We ran r2SCAN with HSE06 band edges on an epitaxial Lu$_2$O$_3$ gate dielectric on Si(111) (remark: this method failed its lab check) and found that its hole barrier is 1.72 eV and its photoemission threshold is 3.25 eV.

When an a-Ga$_{0.8}$Ta$_{0.2}$O$_{1.7}$ gate dielectric on GaN is calculated with r2SCAN with hybrid band edges (remark: a learned potential made the glass), the hole barrier is 1.334 eV.

We ran r2SCAN with HSE06 band edges on a BaLu/a-Al$_2$O$_3$ stack (remark: a learned potential made the glass; doubtful) and found that its hole barrier is 5.155 eV.

When crystalline Ir3Hf on amorphous Al2O3 is calculated with r2SCAN with HSE06 band edges (remark: a learned potential made the glass; doubtful), the hole barrier is 3.835 eV.

When an a-Tm$_{0.7}$B$_{0.3}$O$_{1.5}$ gate dielectric on 4H-SiC is calculated with r2SCAN with hybrid band edges (remark: a learned potential made the glass; 4f levels left out), the hole barrier is 2.368 eV.

We ran r2SCAN with HSE06 band edges on a crystalline Cu/a-ZrO$_2$ stack, with 4.5 interfacial O atoms per nm² (remark: a learned potential made the glass; doubtful) and found that its hole barrier is 2.372 eV.

We ran r2SCAN with hybrid band edges on an a-Zr$_{0.8}$Ga$_{0.2}$O$_{1.9}$ gate dielectric on GaN (remark: a learned potential made the glass) and found that its hole barrier is 1.121 eV.

We ran r2SCAN with HSE06 band edges on Y3Co on amorphous SiO2 (remark: a learned potential made the glass; doubtful) and found that its hole barrier is 6.027 eV.

When an a-Ga$_{0.7}$Hf$_{0.3}$O$_{1.2}$N$_{0.3}$ gate dielectric on GaN is calculated with r2SCAN with hybrid band edges (remark: a learned potential made the glass), the hole barrier is 0.527 eV.

We ran r2SCAN with HSE06 band edges on an Al$_3$Mo/a-HfSiO$_4$ stack (remark: a learned potential made the glass; doubtful) and found that its hole barrier is 4.823 eV.

We ran r2SCAN with hybrid band edges on amorphous Hf0.9Dy0.1O1.95 on 4H-SiC (remark: a learned potential made the glass; 4f levels left out) and found that its hole barrier is 2.129 eV.

When an AuRu/a-HfO$_2$ stack is calculated with r2SCAN with HSE06 band edges (remark: a learned potential made the glass; doubtful), the hole barrier is 3.105 eV.